Crystal  Symmetry  System  Method  Remark  Result
Sn3ZrTeS7  No. 6  -  HSE06+D3(BJ)  -  density of states within about 0.4 eV of the Fermi level 0.084 states/eV per atom
Pt6Mn5Fe  C2/m  -  HSEsol  not the ground state  density of states within about 0.4 eV of the Fermi level 0.311 states/eV per atom; spin polarisation near the Fermi level -18.63 %; largest spin moment on one atom 4.236 μB
Y2HfZrRh12  I4/mmm  -  DFT (r2SCAN)  -  density of states within about 0.4 eV of the Fermi level 0.853 states/eV per atom
Ga2Ir4Sr4SiGe  No. 107  -  TM  -  density of states within about 0.4 eV of the Fermi level 0.488 states/eV per atom
In2Cu9Ge  No. 123  under biaxial strain of +2% in the (110) plane  DFT-PBEsol  -  density of states within about 0.4 eV of the Fermi level 0.311 states/eV per atom; energy relative to the unstrained cell 6.863 meV/atom; mean in-plane stress, positive in tension 4.217 GPa
Ga2SbP2As  No. 25  constrained to the Ga2AlP2As lattice  TM  -  density of states within about 0.4 eV of the Fermi level 0.454 states/eV per atom
In2Rh  I4/mcm  -  WC  -  density of states within about 0.4 eV of the Fermi level 0.506 states/eV per atom
Rh2SrSiGe  No. 8  -  SCAN  -  density of states within about 0.4 eV of the Fermi level 0.306 states/eV per atom
NiV5  No. 194  +1.8% [1-100]/[0001] shear strain  DFT (r2SCAN)  -  density of states within about 0.4 eV of the Fermi level 1.130 states/eV per atom; energy relative to the unstrained cell 0.949 meV/atom; shear stress 1.290 GPa
PuAl3  Pm-3m  -  LDA (VWN)  -  density of states within about 0.4 eV of the Fermi level 1.106 states/eV per atom; largest spin moment on one atom 4.886 μB
Cu9Ca2Sr  No. 166  under biaxial strain of -2% in the (0001) plane  DFT-PBEsol  -  density of states within about 0.4 eV of the Fermi level 0.446 states/eV per atom; energy relative to the unstrained cell 5.256 meV/atom; mean in-plane stress, positive in tension -2.413 GPa
Fe2Pt5Zn  I4/mmm  spins ferromagnetic  DFT (r2SCAN)  -  density of states within about 0.4 eV of the Fermi level 0.643 states/eV per atom; spin polarisation near the Fermi level -23.12 %; largest spin moment on one atom 3.317 μB